{"formula": "IrAsSe", "sg": "P213", "case": "neutral selenium monovacancy, under selenium-rich conditions", "xc": "r2SCANh", "energy of formation [eV]": 4.4}
{"formula": "MgAl2GeN4", "sg": "I-42m", "case": "neutral nitrogen monovacancy, under nitrogen-rich conditions", "xc": "r²SCAN", "energy of formation [eV]": 4.8}
{"formula": "Sc6GaTe3S2", "sg": "C2/m", "case": "neutral gallium monovacancy, under gallium-rich conditions", "xc": "r2SCAN+rVV10", "energy of formation [eV]": 2.4}
{"formula": "Sn3Bi2Sb6", "sg": "R-3m", "case": "neutral Bi vacancy, Bi-rich", "xc": "r2SCAN+rVV10", "energy of formation [eV]": 0.9}
{"formula": "CuZn2GaTe4", "sg": "I-42m", "case": "neutral zinc monovacancy, under zinc-rich conditions", "xc": "r²SCAN", "energy of formation [eV]": 1.7}
{"formula": "YMgAu", "sg": "P-62m", "case": "neutral Mg vacancy, Mg-rich", "xc": "r²SCAN", "energy of formation [eV]": 1.6}
{"formula": "Ir3Zn5", "sg": "Cmmm", "case": "neutral Zn vacancy, Zn-rich", "xc": "r²SCAN", "energy of formation [eV]": 1.6}
{"formula": "MnPd4Al3", "sg": "R-3m", "case": "neutral Al vacancy, Al-rich", "xc": "r²SCAN", "energy of formation [eV]": 2.0}
{"formula": "ordered Cd0.75Zn0.25Te", "sg": "I-42m", "case": "neutral tellurium monovacancy, under tellurium-rich conditions", "xc": "r2SCAN+rVV10", "energy of formation [eV]": 2.7}
{"formula": "Mg2Pt", "sg": "Fd-3m", "case": "neutral Pt vacancy, Pt-rich", "xc": "r²SCAN", "energy of formation [eV]": 2.5}
{"formula": "CuAl3As2Se2", "sg": "P-4m2", "case": "neutral selenium monovacancy, under selenium-rich conditions", "xc": "r²SCAN", "energy of formation [eV]": 3.5}
{"formula": "α-MnMoO4-type CrVO4", "case": "neutral oxygen monovacancy, under oxygen-rich conditions", "xc": "r2SCAN+U", "energy of formation [eV]": 3.8}
{"formula": "Ba4SrHf5O15", "sg": "R-3m", "case": "neutral oxygen monovacancy, under oxygen-rich conditions", "xc": "r²SCAN", "energy of formation [eV]": 7.0}
{"formula": "Y2MoO6", "sg": "C2/c", "case": "neutral Mo vacancy, Mo-rich", "xc": "r²SCAN", "energy of formation [eV]": 12.7}
{"formula": "AgMgGaSe3", "sg": "I-42d", "case": "neutral Ga vacancy, Ga-rich", "xc": "r2SCAN+rVV10", "energy of formation [eV]": 4.2}
{"formula": "ScGeSe3", "sg": "R-3", "case": "neutral Se vacancy, Se-rich", "xc": "r2SCAN+rVV10", "energy of formation [eV]": 2.2}